Q: What does scalar-relativistic r²SCAN give for an isolated neutral Cr–Se atom pair (lowest electronic state found, positive if the Se end is positive)?
A: The μ(R = 2 Å) is -4.15 D.

Task: estimate the ωB97M-V without VV10//ωB97X-D3(BJ) result for gaseous YS (name: yttrium monosulfide).
Answer: permanent dipole moment (PDM) 6.44 D

Q: What does ωB97X-D3(BJ) give for gaseous GaClF2?
A: The electric dipole magnitude is 0.96 D.

Task: estimate the scalar-relativistic r²SCAN result for an isolated neutral Al–Y atom pair (lowest electronic state found, positive if the Y end is positive).
Answer: μ(R = 1.8 Å) 5.95 D, μ(R = 2 Å) 1.87 D, μ(R = 2.2 Å) 2.54 D and μ(R = 2.4 Å) 1.94 D